1. Sb2SrV2 in No. 139: r²SCAN density 5.73 g/cm³, energy above competing phases 135 meV/atom, cohesive energy 3.74 eV/atom, states at Fermi level 0.46 per eV per atom
2. Z-phase CrNTa: PBE density 12.20 g/cm³, energy above competing phases -7 meV/atom, cohesive energy 6.61 eV/atom, states at Fermi level 0.34 per eV per atom
3. CsAlO2 in Fd-3m: r²SCAN density 4.75 g/cm³, energy above competing phases -162 meV/atom, cohesive energy 5.26 eV/atom
4. NaPSn in No. 186: optB86b-vdW density 3.66 g/cm³, energy above competing phases 31 meV/atom
5. SrMn2P2 in I4/mmm: r²SCAN density 4.36 g/cm³, cohesive energy 4.00 eV/atom
6. Ag4GeS4 in No. 82: PBE density 5.53 g/cm³, energy above competing phases 15 meV/atom, cohesive energy 3.06 eV/atom
7. AuLiMgSn in No. 216: PBE density 7.65 g/cm³, energy above competing phases 60 meV/atom, cohesive energy 2.74 eV/atom, states at Fermi level 0.18 per eV per atom
8. Li2HgS2 in I4/mmm: r²SCAN density 3.49 g/cm³, cohesive energy 2.88 eV/atom